First-principles data

| crystal | space group | method | result |
|---|---|---|---|
| MnCoAs | Pmm2 | PET-OMat-S (machine-learned potential) | minimum optical phonon frequency ω_min at the Γ point (imaginary modes negative) 86.28 1/cm |
| Cd2Hg2SeTe3 | R3m | Stillinger-Weber (force field) | minimum optical phonon frequency ω_min at the Γ point (imaginary modes negative) 30.03 1/cm |
| InGaAlAs3 | P3m1 | PET-OMat-S (machine-learned potential) | minimum optical phonon frequency ω_min at the Γ point (imaginary modes negative) 44.41 1/cm |
| Cd2Sn3O8 | C2/m | PBE | minimum optical phonon frequency ω_min at the Γ point (imaginary modes negative) 85.29 1/cm |
| Sr2PtAgAs2 | P-6m2 | PBEsol | minimum optical phonon frequency ω_min at the Γ point (imaginary modes negative) 57.17 1/cm |
| YAgSe2 | P3m1 | LDA | minimum optical phonon frequency ω_min at the Γ point (imaginary modes negative) 68.15 1/cm |
| Cd2Zn3S3Te2 | R3m | PBE | minimum optical phonon frequency ω_min at the Γ point (imaginary modes negative) 25.28 1/cm |
| TaSiC2 | P63mc | PBE | minimum optical phonon frequency ω_min at the Γ point (imaginary modes negative) 56.37 1/cm |
| GaAlS3 | Cc | PBEsol | minimum optical phonon frequency ω_min at the Γ point (imaginary modes negative) 73.36 1/cm; orientationally averaged electronic relative permittivity ε_r,∞ 5.663; static refractive index n(0) averaged over directions 2.380 |
| B2NP | R3m | PBE | minimum optical phonon frequency ω_min at the Γ point (imaginary modes negative) 297.3 1/cm |
| BaCuNiAs2 | I-4m2 | PET-OMat-S (machine-learned potential) | minimum optical phonon frequency ω_min at the Γ point (imaginary modes negative) 15.40 1/cm |
| WMoS3Te | Pm | rev-vdW-DF2 | minimum optical phonon frequency ω_min at the Γ point (imaginary modes negative) 123.1 1/cm |